{"compound": "amorphous InGaZnO4 cooled from the melt at 270 K/ps", "system": "O atom (bonded to 2 In and 1 Zn; 3.43 Å from the defect) at interstitial H (charge -1; as H on metal; nearest metals Zn at 1.7 Å, Zn at 1.7 Å, Zn at 2.4 Å, Zn at 2.5 Å and Zn at 3.0 Å)", "method": "r²SCAN", "remark": "such values missed their lab check; a learned potential made the glass; usually not the lowest form at this charge", "quadrupole coupling C_Q of ¹⁷O [MHz]": 5.55, "field-gradient asymmetry η": 0.30}
{"compound": "amorphous Ga2O3", "system": "O atom (bonded to 3 Ga at 1.86 to 1.94 Å) (the highest in coupling of 3 such), sample 2, generated by quenching, no defect introduced", "method": "r²SCAN", "remark": "such values missed their lab check; a learned potential made the glass", "quadrupole coupling C_Q of ¹⁷O [MHz]": 5.76, "field-gradient asymmetry η": 0.32}
{"compound": "amorphous In-Ga-Zn-O (In:Ga:Zn = 1:3:6)", "system": "O atom (bonded to 4 Zn at 1.88 to 2.00 Å), sample 4, generated by quenching, no defect introduced", "method": "r2SCAN with semicore states", "remark": "such values missed their lab check; a learned potential made the glass", "quadrupole coupling C_Q of ¹⁷O [MHz]": -2.26}
{"compound": "amorphous In-Ga-Zn-O (In:Ga:Zn = 2:1:1)", "system": "O atom (bonded to 3 In and 1 Zn; 2.84 Å from the defect) at an O vacancy (charge 0; the missing O was bonded to 4 In; nearest metals In at 1.7 Å, In at 1.9 Å, In at 2.4 Å, In at 2.7 Å and In at 3.6 Å)", "method": "r²SCAN", "remark": "such values missed their lab check; a learned potential made the glass", "quadrupole coupling C_Q of ¹⁷O [MHz]": 2.99, "field-gradient asymmetry η": 0.50}
{"compound": "amorphous In-Ga-Zn-O (In:Ga:Zn = 5:1:3)", "system": "O atom (bonded to 1 In and 2 Ga; 1.65 Å from the defect) at interstitial H (charge -1; as a hydroxyl; nearest metals Ga at 2.4 Å, In at 2.4 Å, In at 2.7 Å, Ga at 2.9 Å and In at 2.9 Å)", "method": "LAK on r2SCAN geometries", "remark": "such values missed their lab check; a learned potential made the glass; the structure isn't a minimum in HSE06; metals trap two of the electrons, and in HSE06 such forms are almost never as stable as charge +1; includes a lasting rearrangement of the glass", "quadrupole coupling C_Q of ¹⁷O [MHz]": 4.67}